Crystal  Symmetry  Case  Theory  Remark  ⁹¹Zr isotropic hyperfine coupling constant [MHz]
HfZrO4  Pc  Sc on Hf's site next to Sr on Hf's site, polar orthorhombic phase, Hf and Zr in alternate (001) planes, charge 0, spin 1/2, about C1 symmetry, nucleus: Zr with 7 O at 2.02 to 2.32 Å, 2.12 Å from the atom with the most spin  PBEsol on HSE06 geometries  a lower, rearranged state exists; the isotropic part is numerically unsure by about 3 MHz; the isotropic part lacks core polarization  10.5
monoclinic ZrO2  P21/c  defect pair of C at the O position and Mg at the Zr position (CO–MgZr), charge 0, spin 1, on the O site with 3 Zr at a mean 2.09 Å, about C1 symmetry, nucleus: Zr with 6 O at 2.11 to 2.20 Å and 1 C at 2.36 Å, 2.36 Å from the atom with the most spin  HSE06  the isotropic part is numerically unsure by about 3 MHz; the isotropic part lacks core polarization  -32.5